DFT results

Co_Ti at the coincidence-site interface between C54 TiSi2(001) and bilayer graphene, most stable site, one solute atom per 0.59 nm², matched at 1:4 surface cells, rotated by 0.1°, graphene strained by -2.8% and -3.4%, with a the shortest axis and c the longest by r2SCAN+rVV10 (remark: an idealized interface, with no sites tried inside the graphene) => shortest Co-Si distance from the solute 2.20 angstrom, shortest Co-Ti distance from the solute 2.93 angstrom, Co solute charge from Bader analysis -0.56 e, Hirshfeld magnetic moment on the Co solute atom 0.00 μB, cobalt solute atomic volume from Voronoi analysis 14.2 Å³